{"formula": "amorphous WO3 with 4.1 OH per nm² (a model of tungsten's native oxide) versus methylated amorphous SiO2 (a model of SiOCH), with 2.8 Si-CH3 and 1.4 OH per nm²", "case": "initial uptake of bis(ethylcyclopentadienyl)ruthenium after the inhibitor butylphosphonic acid (100 Pa; a layer with a one-molecule gap in each cell wherever it stays, which leaves SiOCH with none), precursor at 10 Pa", "xc": "transition-state theory on rev-vdW-DF2//r2SCAN+rVV10 (no better than guessing on published processes)", "remark": "this method missed its lab check on sticking probabilities; first steps on ideal surfaces, not a film's selectivity; one patch of a glass that a learned potential made; the limits are for a further step that takes 1 s or no time; the slab may have a lower form; this approach missed its lab check on selectivity; uptake on SiOCH may be too high; uptake on oxidised W is rough", "lower limit of log10 of the uptake rate on oxidized W over that on SiOCH at 150 °C": 12.3, "upper limit of log10 of the uptake rate on oxidised W over that on SiOCH at 150 °C": 15.3}